DFT results

According to DFT-PBEsol, intermetallic Mg2Pd5Ag3Au2 (Cm) (under 5 GPa) has a volume of 15.3 Å³/atom. At the DFT (LDA) level, intermetallic Au2InBi (Pmmm) shows a volume of 23.0 Å³/atom. At the DFT-r2SCAN level, MgZn5SiO8 (Immm) (lattice fixed to that of Zn5CdSiO8) shows a median energy of the optical transitions of 9.536 eV. According to MACE-MPA-0 (machine-learned potential), intermetallic WTa5Al2 (P-4m2) has an energy of formation of -0.19 eV/atom. At the DFT-r2SCAN level, the lead molybdenum fluoride PbMoF6 (I4/m) shows an energy of formation of -2.64 eV/atom. At the MACE-MPA-0 (machine-learned potential) level, Cs2CuIrI6 (Fm-3m) shows an elastic constant C11 of 4.92 GPa, an elastic constant C12 of 29.15 GPa and an elastic constant C44 of 10.19 GPa. At the DFT (LDA) level, the tin cadmium zinc selenide Sn2CdZnSe4 (I-42m) shows an energy of formation of -0.26 eV/atom. At the revTPSS level, MnCu3 (Pm-3m) (remark: not the ground state) shows a net moment of 1.00 μB/atom. At the DFT-r2SCAN level, PbSi4C7 (Amm2) (remark: doubtful) shows a density of states within about 0.4 eV of the Fermi level of 0.279 states/eV per atom. At the DFT-PBEsol level, Mg3Cu2Zn2P4 (P-3m1) shows a density of states within about 0.4 eV of the Fermi level of 0.075 states/eV per atom. At the SCAN+rVV10 level, GaSCl (Amm2) (+1.5% biaxial strain in (001), no Poisson relaxation) shows a hole mass (harmonic mean over directions) of 1.652 m_e, an energy relative to the unstrained cell of 1.924 meV/atom and a mean in-plane stress, positive in tension of 0.880 GPa. At the DFT-PBEsol level, V3Si4Ge2 (C2) shows an energy of formation of -0.45 eV/atom. At the DFT-r2SCAN level, Si24H56BiI9N4 (P-1) shows an elastic Debye temperature of 112.6 K. According to MACE-MPA-0 (machine-learned potential), Cd3Hg5S4Se4 (P3m1) has a lowest optical phonon at the zone centre (negative if imaginary) of 13.62 cm⁻¹. According to DFT-HSE06, SnSbF5 (P1) (remark: doubtful: it includes the strain energy of another functional's geometry) has an energy of formation of -2.30 eV/atom. At the BEEF-vdW level, Ga5C3N (P6_3mc) shows a volume of 12.7 Å³/atom. At the rVV10 level, Zn4AtI7 (Cm) shows an energy of formation of -0.77 eV/atom. At the DFT-PBEsol level, the mercury zinc telluride Hg3Zn4Te7 (R3m) (R3m ordered phase, 29% dissimilar pairs) shows a calculated band gap of 0.00 eV. At the SevenNet-l3i5 (machine-learned potential) level, Ba2Cu2Cd2Te5 (P1) (P1 order with 56% unlike pairs) shows an energy of formation of -0.78 eV/atom. At the SevenNet-l3i5 (machine-learned potential) level, intermetallic SrPtNi4 (P-6m2) shows an elastic constant C44 of 67.03 GPa, a Poisson's ratio (Hill average) of 0.310, a longitudinal speed of sound in a polycrystal of 4.677 km/s, a transverse speed of sound in a polycrystal of 2.456 km/s and an elastic Debye temperature of 326.2 K. At the DFT-PBEsol level, intermetallic TaMoIr2Co4 (Cmmm) (-1.5% strain applied along the [001] axis) shows a density of states within about 0.2 eV of the Fermi level of 0.821 states/eV per atom, a spin polarisation near the Fermi level of 5.71 %, a largest spin moment on one atom of 0.088 μB, an energy relative to the unstrained cell of 2.969 meV/atom and a uniaxial stress, positive in tension of -4.881 GPa. At the PBEsol0 level, the iron aluminum indium silicide Fe3AlInSi3 (P-1) (under biaxial strain of -1% in the (001) plane) (remark: doubtful) shows a calculated band gap of 1.38 eV. According to r2SCAN+D3(BJ), VPt3S3Se5 (P3m1) has a density of states within about 0.4 eV of the Fermi level of 0.261 states/eV per atom, a spin polarisation near the Fermi level of 63.36 % and a largest spin moment on one atom of 1.521 μB. At the LAK level, intermetallic MoRu4Al3 (P4/mmm) shows an energy of formation of -0.68 eV/atom.